First-principles data

Crystal & Space group & Case & Theory & Remark & Result \\
\hline
(110) tetragonal Hf$_2$FePtSb$_2$ surface & I$\bar{4}$2d, tetragonal & 4.4 Å thick & PET-OMat-S (machine-learned potential) & - & surface energy 1.39 J/m2 \\
trigonal Ca$_3$LaZn$_8$ & P3, trigonal & point defect Va$_\text{Zn}^{0}$ (site 1 of 4), periodic cell with 36 atoms & r2SCAN+SOC & - & density of states within about 0.4 eV of the Fermi level 0.485 states/eV per atom \\
orthorhombic Nb$_2$Ni$_2$GeSi & Pmc2$_1$, orthorhombic & - & DFT-LDA & - & density of states within about 0.4 eV of the Fermi level 0.625 states/eV per atom \\
Pd$_2$AuBi & - & (110) surface slab, ≈9-Å-thick layer & DFT (PBEsol) & doubtful & density of states within about 0.2 eV of the Fermi level 0.463 states/eV per atom \\
Mg2CdZn2Te5 & I-4m2 & - & hybrid DFT (HSE06) & - & volume 32.1 Å³/atom \\
Rb2NaIrCl6 & P-3m1 & - & DFT (PBEsol) & - & elastic constant C13 2.43 GPa; elastic constant C33 19.82 GPa; elastic constant C44 3.81 GPa; Poisson's ratio (Hill average) 0.240; longitudinal speed of sound in a polycrystal 2.307 km/s; transverse speed of sound in a polycrystal 1.350 km/s \\
fergusonite yttrium orthoniobate & - & point defect K$_\text{Y}$, 1 out of 4 & DFT (PBEsol) & - & net spin moment of the cell 2 μB; largest spin moment on one atom 0.284 μB \\
Co5Ga4Al & P4/mmm & (110) surface, 6.0 Å film & DFT (PBEsol) & - & density of states within about 0.2 eV of the Fermi level 0.965 states/eV per atom \\
(100) tetragonal Sc$_2$Zn$_2$Al surface & P4/mbm, tetragonal & 10.1 Å thick & DFT (r2SCAN) & - & work function 3.35 eV \\
cubic HfZrRuCo & F$\bar{4}$3m, cubic & - & DFT (PBEsol) & - & bulk modulus 180 GPa \\
(100) orthorhombic indium orthotantalate surface & Cmmm, orthorhombic & 13.5 Å thick & DFT (PBEsol) & - & electron affinity 6.19 eV \\
tetragonal Y$_2$TiIrSi$_2$ & P$\bar{4}$m2, tetragonal & - & DFT (PBEsol) & - & volume 18.8 Å³/atom \\